First-principles data

the gas-phase dissociative electron attachment e⁻ + HfMe(NMe2)2 → Hf(NMe2)2 + CH3⁻
functional: ωB97M-V//ωB97X-D3(BJ)
remark: not checked against measurements
thermochemical threshold energy at 0 K: 2.86 eV

gas-phase dissociative ionization e⁻ + MoCl2(OMe) → MoCl(OMe) + Cl⁺ + 2 e⁻
functional: B2GP-PLYP-D3(BJ)//ωB97X-D3(BJ)
remark: not checked against measurements
thermochemical threshold energy at 0 K: 17.14 eV

reaction [RuF5]2(g) + 11/2 SiH3N(CH3)2(g) → Ru2Si3(s) + 5/2 SiF4(g) + 11/2 CH3NCH2(g) + 11 H2(g)
functional: ωB97M(2) with measured sublimation enthalpies and rev-vdW-DF2's formation energy of the solid
remark: the same calculation in ωB97M-V missed its lab check
reaction enthalpy at 298 K: -18.13 eV

Sc-doped polar orthorhombic Hf$_{0.5}$Zr$_{0.5}$O$_{2}$ (Pca2₁) with Sc on 6.25% of cation sites and charge-compensating vacancies on 1.56% of O sites, ε$_{biax}$ = -3%, (111) film, one Hf$_{15}$Zr$_{15}$Sc$_{2}$O$_{63}$ SQS, monodomain, axes: 1 long, 3 along P (P = 0 in fluorite)
functional: DFT-LDA
remark: not checked against measurements
piezoelectric constant e33: -2.39 C/m²
piezoelectric constant e31: -0.24 C/m²
piezoelectric constant e32: -1.80 C/m²
piezoelectric constant e15: 0.04 C/m²
piezoelectric constant e24: 0.87 C/m²

reaction Si$_{3}$H$_{8}$* + Cl* → SiH$_{3}$SiH$_{2}$SiH$_{2}$* + HCl* on Si-terminated Mo$_{3}$Si(110)
functional: rev-vdW-DF2
Si-H distance in the transition state (breaking bond): 2.05 Å
H-Cl distance in the transition state (forming bond): 1.58 Å
magnitude of the transition state's imaginary frequency (rigid slab): 771 cm-1
net Bader charge on the adsorbate in the transition state: -0.76 e
zero-point correction to the forward barrier: -0.13 eV

H$_{2}$O/CoSi$_{2}$(111) (Si-terminated, Si precoverage 16.1 nm⁻²), 1.12 nm² of surface per periodic cell
functional: rev-vdW-DF2
remark: this method missed its lab check on clean surfaces; it binds differently on the clean surface
change in adsorption energy from the clean surface (positive if weaker): 0.17 eV

amorphous phase of In-Ga-Zn-O with 2:3:1 cation stoichiometry, O atom (bonded to 2 In, 1 Ga and 1 Zn; 3.98 Å from the defect) at interstitial H (charge -1; as a hydroxyl; nearest metals Ga at 2.3 Å, Ga at 2.4 Å, Ga at 2.5 Å, In at 2.5 Å and In at 2.8 Å)
functional: HSE06 on r2SCAN geometries
remark: such values missed their lab check; a learned potential made the glass; it may ionize in a larger cell; metals trap two of the electrons, and in HSE06 such forms are almost never as stable as charge +1
quadrupole coupling C_Q of ¹⁷O: -3.50 MHz

gaseous RuH(PF3)⁻, triplet, anion of: hydrido(trifluorophosphine)ruthenium
functional: PBE0-D3(BJ)//ωB97X-D3(BJ)
remark: the singlet is spin-contaminated, so the true gap is probably about twice this
electronic energy of the singlet relative to the triplet: 0.19 eV

amorphous phase of In-Ga-Zn-O with 3:2:1 cation stoichiometry, Ga atom (bonded to 6 O at 1.92 to 2.17 Å), quenched structure 2, no defects
functional: HSE06 on r2SCAN geometries
remark: such values missed their lab check; a learned potential made the glass
quadrupole coupling C_Q of ⁷¹Ga: -7.0 MHz

Zn at the hcp Ru Σ7 (21$\bar{3}$0)[0001] symmetric tilt GB, 0.61 nm² per solute atom
functional: r²SCAN
remark: this method missed its lab check
segregation energy from a substitutional site in bulk Ru (negative if bound) (most stable site): -0.92 eV

gaseous Si(OEt)3, name: triethoxosilicon
functional: B2GP-PLYP-D3(BJ)//ωB97X-D3(BJ)
remark: not checked against measurements
vertical ionization energy: 7.35 eV
adiabatic ionization energy: 5.71 eV
vertical electron affinity: 0.41 eV
adiabatic electron affinity: 1.35 eV
anion vertical detachment energy: 2.27 eV

CuO(Me-amd) on Cu(111), Me-amd: N,N'-dimethylacetamidinate
functional: r2SCAN+rVV10//rev-vdW-DF2
remark: the same calculation in rev-vdW-DF2 missed its lab check
formation energy (against Cu(s), CH4(g), NH3(g), H2O(g) and H2(g)): 4.80 eV

SiH2(NMe2)2 adsorbed on bare W(110), coverage 0.88 per nm², intact
functional: r2SCAN+rVV10
remark: this method missed its lab check
adsorption energy (negative if bound): -3.97 eV

the first transition state in the aqueous cleavage of the Si-N bond of Si(CH3)2(NH2)-NHSiH3 (a cluster model of SiCN) by H3PO4, 3 further explicit waters, etchant at 1 mol/L, associative path; at this point: Si-O forms
functional: B3LYP-D4/C-PCM
Si-N distance (bond to the leaving group): 1.745 Å
magnitude of the imaginary frequency: 81 cm-1
Si-O distance (forming bond): 2.454 Å
angle between the forming bond and the bond to the leaving group: 80 degrees

the reaction Al(N(CH3)2)2(Cp)* → Al(N(CH3)2)2* + (Cp)* on Al-terminated θ-CuAl2(001)
functional: rev-vdW-DF2
Al-C distance in the transition state (breaking bond): 2.73 Å
magnitude of the transition state's imaginary frequency (rigid slab): 79 cm-1
net Bader charge on the adsorbate in the transition state: -1.42 e
zero-point correction to the forward barrier: -0.04 eV

α-stannous oxide (space group P4/nmm), $\mathrm{Cu_{Sn}}$ center
functional: DD-RSH-CAM
remark: a further charge may be stable; this method missed its lab check
only stable charge: 0.00 e

interstitial oxygen in amorphous indium gallium zinc oxide (In:Ga:Zn = 1:4:1), O_a–O_b peroxo species when q = 0, r(O_a–Ga) = 1.90 Å, r(O_a–Zn) = 2.00 Å, r(O_b–Ga) = 2.00, 2.18 Å
functional: HSE
remark: a learned potential made the glass; not checked against measurements, and a related check on crystals missed; a single hole may be bound too weakly; one site in one model
transition level below conduction band (0/-1): 1.78 eV
transition level below conduction band (-1/-2): 1.69 eV
transition level above valence band (0/-1): 1.21 eV
transition level above valence band (-1/-2): 1.30 eV

amorphous SiO$_{2}$ bearing 4.1 OH per nm², with adsorbed H$_{2}$Se, associative (non-dissociative) adsorption at 0.69 nm⁻²
functional: r2SCAN+rVV10
remark: one small patch, and a learned potential made the glass; the surface is metastable, as it has a lower form
deformation energy of the surface: 0.02 eV
deformation energy of the adsorbate: 0.00 eV
interaction energy of the deformed adsorbate and surface: -0.52 eV
nonlocal dispersion term of the adsorption energy: -0.15 eV
zero-point energy change on adsorption: 0.06 eV
highest harmonic wavenumber of the adsorbate: 2447 cm-1

gaseous AuCl(CO), name: carbonylchlorogold
functional: binary-encounter-Bethe (BEB) theory on Hartree-Fock orbitals with an ωB97M-V threshold
remark: not checked against measurements; Hartree-Fock's electronic state may differ from DFT's
peak total electron-impact ionization cross section: 11.0 Å²
electron energy at the peak of the ionization cross section: 80 eV

wurtzite AlN with 16.7% Ca and 16.7% Zr on the cation sublattice, (0001) film, +3% biaxial strain, one Al$_{32}$Ca$_{8}$Zr$_{8}$N$_{48}$ SQS, single-domain
functional: GGA-PBEsol
remark: not checked against measurements
piezoelectric constant e33: 2.80 C/m²
piezoelectric constant e31: -0.50 C/m²
piezoelectric constant e15: -0.14 C/m²
piezoelectric constant e31,f of a clamped film: -2.50 C/m²

2-QL Ga$_{2}$S$_{3}$ film (α-In$_{2}$Se$_{3}$ prototype) with AbBcA–BaCcB stacking and an octahedral–octahedral interface, stacking order: bottom → top, anions: uppercase
functional: rev-vdW-DF2 with spin-orbit coupling
remark: not checked against measurements
calculated band gap: 1.5 eV

vacuum-separated HfO$_{2}$ (010) slab containing 6 cation planes and constructed from the non-centrosymmetric orthorhombic structure (space group Pca2_1), c-axis polarization, NH-for-O substitution on both sides of the slab (1 per side, cell area 26 Å²)
functional: r2SCAN+rVV10
remark: not checked against measurements; sensitive to the arrangement of H
magnitude of the difference between its faces' vacuum levels: 0.00 eV
change in ionisation energy from the bare film (from the bulk band edge, mean of both faces): -0.84 eV

NH$_{3}$-facilitated splitting of the Si–N linkage of Si(NHSiH$_{3}$)$_{2}$F-NHSiH$_{3}$ (a molecular model of silicon nitride) by water in aqueous media, 3 additional explicit water molecules, 1 M etchant, associative mechanism
functional: PBE0-D3(BJ)/SMD//B3LYP-D4
remark: this method missed its lab check; a lower path may exist; ωB97M-V's Si-N barriers are far below those from measured etch rates
Gibbs energy barrier at 25 °C (largest rise from the reactants or any minimum reached first): 52.8 kJ/mol
log10 of the Eyring rate per bond in s⁻¹ (25 °C, 1 mol/L of etchant): 3.5

gaseous Ag(O2CH), name: (formato)silver
functional: PBE0-D3(BJ)//ωB97X-D3(BJ)
remark: not checked against measurements
vertical ionization energy: 9.56 eV
adiabatic ionization energy: 9.23 eV
vertical electron affinity: 1.20 eV
adiabatic electron affinity: 1.39 eV
anion vertical detachment energy: 1.63 eV

(100) HfF$_{4}$ with one additional HfF$_{4}$ unit, ligand transfer F* + AlCl(CH3)2 → Cl* + AlF(CH3)2, which hands Cl to the added Hf atom (originally bonded to 6 F), simulation cell with a 1.52 nm² cross-section parallel to the surface
functional: r2SCAN+rVV10
length of the new Cl-Hf bond in the product: 2.31 Å

gaseous TeOBr⁻, anion of: bromooxotellurium
functional: ωB97M-V//ωB97X-D3(BJ)
remark: a ground state's spin is unsure
ground-state spin multiplicity: 1

Si(100)-(2×1), with one H on each dimer atom, F atom (in FN; bonded to N) of reacted NF3 (split into FN (on Si) and 2 × F (on Si)), coverage 0.85 per nm²
functional: PBEsol ΔSCF on r2SCAN+rVV10 geometries
remark: other products may be lower; less sure, as electrons probably drifted into a level that the hole pulls down
core-level F 1s binding energy (from the vacuum level of the adsorbate-free surface, calibrated to one measured line): 689.69 eV

Si–N bond-breaking reaction between HF and Si(NH$_{2}$)$_{2}$(OH)-N(SiH$_{3}$)$_{2}$ (silicon nitride in the cluster approximation) under aqueous conditions, 3 additional explicit water molecules, 1 M etchant, associative mechanism
functional: LC-ωPBE-D3(BJ)/SMD//B3LYP-D4
remark: this method missed its lab check; the change with temperature is unreliable; probably overstates the barrier, as another protonated group would leave first; another path, with a much lower barrier, may be taken instead; ωB97M-V's Si-N barriers are far below those from measured etch rates
log10 of the Eyring rate per bond in s⁻¹ (80 °C, 1 mol/L of etchant): 2.2

rutile MgF2 (space group P42/mnm), interstitial As
functional: r2SCAN with HSE06 band edges
remark: a lower state may be missing; an unsure finite-size correction; the host's gap may be too narrow
transition level above valence band (+3/+2): 3.27 eV
transition level below conduction band (+3/+2): 6.20 eV
transition level above valence band (+2/+1): 4.54 eV
transition level below conduction band (+2/+1): 4.93 eV
transition level above valence band (-2/-3): 8.50 eV
transition level below conduction band (-2/-3): 0.97 eV

pair of neutral Ag and Cs atoms in vacuum, spin treatment: unrestricted, state: lowest found
functional: scalar-relativistic MP2
remark: unlike r2SCAN's
net number of unpaired spins (0.6 Å apart): 4
net number of unpaired spins (0.7 Å apart): 2

amorphous phase of In-Ga-Zn-O with 4:2:3 cation stoichiometry, O atom (bonded to 2 In and 1 Ga at 1.84 to 2.23 Å), quenched structure 2, no defects
functional: r²SCAN
remark: such values missed their lab check; a learned potential made the glass; the sign means little, as η is near 1
quadrupole coupling C_Q of ¹⁷O: 4.59 MHz
field-gradient asymmetry η: 0.96

MoNF$_{3}$* + H* → MoNF$_{2}$* + HF* on the Mo/N-terminated β-Mo$_{2}$N(001) surface
functional: RPBE//rev-vdW-DF2
activation barrier from the separately adsorbed reactants: 2.14 eV